According to r2SCAN+U, NiMnO2(OH) in Cmc21 has a mean Bader basin volume (Ni) of 8.6 Å³, a mean Bader basin volume (Mn) of 8.9 Å³, a mean Bader basin volume (O) of 12.1 Å³ and a mean Bader basin volume (H) of 1.4 Å³. According to r2SCAN meta-GGA, Li2VPN4 in I-4 has a mean Bader basin volume (Li) of 3.3 Å³, a mean Bader basin volume (V) of 7.8 Å³, a mean Bader basin volume (P) of 3.6 Å³ and a mean Bader basin volume (N) of 16.3 Å³. At the r2SCAN meta-GGA level, intermetallic Sc2MgHfRh4 in R-3m shows a mean Bader basin volume (Sc) of 9.9 Å³, a mean Bader basin volume (Mg) of 5.5 Å³, a mean Bader basin volume (Hf) of 12.9 Å³ and a mean Bader basin volume (Rh) of 23.0 Å³. According to r2SCAN meta-GGA, YPt7P2 in I4/mmm has a mean Bader basin volume (Y) of 12.1 Å³, a mean Bader basin volume (Pt) of 18.1 Å³ and a mean Bader basin volume (P) of 11.2 Å³. At the r2SCAN meta-GGA level, scandium zinc gallium germanide (Sc3ZnGa3Ge2) in P-62m shows a mean Bader basin volume (Sc) of 11.9 Å³, a mean Bader basin volume (Zn) of 16.2 Å³, a mean Bader basin volume (Ga) of 18.8 Å³ and a mean Bader basin volume (Ge) of 24.8 Å³. At the r2SCAN+U level, Tl2PbV3F12 in C2/m shows a mean Bader basin volume (Tl) of 32.3 Å³, a mean Bader basin volume (Pb) of 20.7 Å³, a mean Bader basin volume (V) of 8.4 Å³ and a mean Bader basin volume (F) of 14.3 Å³. According to r2SCAN meta-GGA, intermetallic ZrNiPt2 in P4/mmm has a mean Bader basin volume (Zr) of 11.6 Å³, a mean Bader basin volume (Ni) of 12.0 Å³ and a mean Bader basin volume (Pt) of 18.6 Å³. At the r2SCAN meta-GGA level, olivine-type CaYGaO4 in Pnma shows a mean Bader basin volume (Ca) of 11.7 Å³, a mean Bader basin volume (Y) of 13.0 Å³, a mean Bader basin volume (Ga) of 9.2 Å³ and a mean Bader basin volume (O) of 16.1 Å³. At the r2SCAN meta-GGA level, intermetallic Ti2CuZn8 in C2/m shows a mean Bader basin volume (Ti) of 12.0 Å³, a mean Bader basin volume (Cu) of 13.4 Å³ and a mean Bader basin volume (Zn) of 15.0 Å³. According to r2SCAN meta-GGA, intermetallic WIr3Ga2 in P4/mmm has a mean Bader basin volume (W) of 13.0 Å³, a mean Bader basin volume (Ir) of 17.4 Å³ and a mean Bader basin volume (Ga) of 9.9 Å³. At the r2SCAN+U level, orthorhombic HoCrO3 shows a mean Bader basin volume (Ho) of 12.4 Å³, a mean Bader basin volume (Cr) of 7.4 Å³ and a mean Bader basin volume (O) of 11.4 Å³. At the r2SCAN+rVV10 level, cesium dysprosium yttrium sulfide (Cs3Dy2YS6) in C2/m shows a mean Bader basin volume (Cs) of 34.8 Å³, a mean Bader basin volume (Dy) of 15.9 Å³, a mean Bader basin volume (Y) of 14.7 Å³ and a mean Bader basin volume (S) of 32.0 Å³. According to r2SCAN meta-GGA, Fe4GaGe3 in R3 has a mean Bader basin volume (Fe) of 11.6 Å³, a mean Bader basin volume (Ga) of 13.2 Å³ and a mean Bader basin volume (Ge) of 14.8 Å³. According to r2SCAN meta-GGA, Mg2Rh4AlSn in P4/mmm has a mean Bader basin volume (Mg) of 4.9 Å³, a mean Bader basin volume (Rh) of 21.1 Å³, a mean Bader basin volume (Al) of 6.6 Å³ and a mean Bader basin volume (Sn) of 16.1 Å³. At the r2SCAN+U level, barium zinc iron fluoride (Ba2ZnFe2F14) in Pc shows a mean Bader basin volume (Ba) of 23.0 Å³, a mean Bader basin volume (Zn) of 8.2 Å³, a mean Bader basin volume (Fe) of 6.9 Å³ and a mean Bader basin volume (F) of 13.7 Å³. According to r2SCAN+rVV10, C24H18N6 in P-1 has a mean Bader basin volume (C) of 9.4 Å³, a mean Bader basin volume (H) of 6.4 Å³ and a mean Bader basin volume (N) of 17.4 Å³.